{"compound": "Ag2HgGeS4", "space_group": "I-4", "method": "MACE-MPA-0 (machine-learned potential)", "VRH shear modulus G [GPa]": 13.92, "VRH Young's modulus [GPa]": 38.20, "elastic stiffness c11 [GPa]": 59.43, "elastic stiffness c12 [GPa]": 46.37, "elastic stiffness c13 [GPa]": 43.92, "elastic stiffness c33 [GPa]": 60.07}
{"compound": "CdGe2PdY", "space_group": "I-4m2, No. 119", "method": "MACE-MPA-0 (machine-learned potential)", "VRH shear modulus G [GPa]": 27.96, "VRH Young's modulus [GPa]": 75.97, "elastic stiffness c11 [GPa]": 125.0, "elastic stiffness c12 [GPa]": 69.77, "elastic stiffness c13 [GPa]": 69.38, "elastic stiffness c33 [GPa]": 139.4}
{"compound": "As2BiIn4N", "space_group": "I-4, No. 82", "method": "PBEsol", "VRH shear modulus G [GPa]": 21.36, "VRH Young's modulus [GPa]": 57.27, "elastic stiffness c11 [GPa]": 81.26, "elastic stiffness c12 [GPa]": 50.02, "elastic stiffness c13 [GPa]": 50.01, "elastic stiffness c33 [GPa]": 77.34}
{"compound": "K2Li2SnSe4", "space_group": "C2/m", "method": "PBEsol", "VRH shear modulus G [GPa]": 17.56, "VRH Young's modulus [GPa]": 44.08, "Voigt-Reuss-Hill Poisson ratio ν_VRH": 0.255, "polycrystalline longitudinal sound velocity [km s⁻¹]": 3.652, "polycrystalline transverse sound velocity [km s⁻¹]": 2.094}